First-principles data

Task: estimate the PBEsol result for Pt2Ge2TeS in P2_1.
Answer: B0 136 GPa

Task: estimate the LDA result for KScTe2 in P63/mmc.
Answer: B0 37 GPa

Task: estimate the HSE06 result for La2GaSi2 in P4/mbm.
Answer: B0 61 GPa

Q: What does r2SCAN give for Fe3CoNi in Cmcm?
A: The B0 is 192 GPa.

Q: What does PBEsol give for LaSc2In3Te6 in Cm?
A: The B0 is 33 GPa.

Q: What does PET-OMat-S+D3(BJ) (machine-learned potential) give for Cu2MgSiSe2Te2 in Fmm2?
A: The B0 is 59 GPa.

Task: estimate the PBEsol result for NiTa2O6 in C2/m.
Answer: B0 125 GPa

Q: What does PBEsol give for InGa5AlAs7 in R3m?
A: The B0 is 67 GPa.

Q: What does MACE-MPA-0 (machine-learned potential) give for Ca3Ir2Au in P4/mmm?
A: The B0 is 67 GPa.

Q: What does PBEsol give for CaYPdAg in F-43m?
A: The B0 is 70 GPa.

Q: What does PBEsol give for Mn2FeHf3Sb6 in P-31m?
A: The B0 is 84 GPa.

Task: estimate the MACE-MPA-0+D3(BJ) (machine-learned potential) result for Cs6Ag3AuI2 in I4mm.
Answer: B0 11 GPa

Q: What does rVV10 give for Bi2STeSe in P2/m?
A: The B0 is 36 GPa.

Task: estimate the optPBE-vdW result for LuH2Br in R-3m.
Answer: B0 38 GPa

Q: What does r2SCAN give for BaSr2Ca2Te5 in C2/m?
A: The B0 is 35 GPa.

Q: What does MACE-MPA-0 (machine-learned potential) give for In6P3SbAs2 in Cm?
A: The B0 is 55 GPa.

Task: estimate the PBEsol result for Ga5N3O3 in Pmm2.
Answer: B0 113 GPa

Q: What does WC give for HfAuCuZn in F-43m?
A: The B0 is 165 GPa.

Task: estimate the SevenNet-l3i5 (machine-learned potential) result for LaAgIn5 in P4/mmm.
Answer: B0 51 GPa

Task: estimate the HSE06 result for TaNbN in P4/nmm.
Answer: B0 280 GPa

Task: estimate the PBEsol result for Hf2Ti2CN3 in Cmmm.
Answer: B0 273 GPa

Q: What does vdW-DF3-opt2 give for VMo2Mn in F-43m?
A: The B0 is 255 GPa.

Task: estimate the SevenNet-0+D3(BJ) (machine-learned potential) result for BaTiN2 in I-42d.
Answer: B0 92 GPa

Q: What does PBEsol give for Ti2PdN in R3m?
A: The B0 is 202 GPa.